Cu4GaAsO8 [I-4m2] by PET-OMat-S (machine-learned potential) → stiffness matrix element C44 31.22 GPa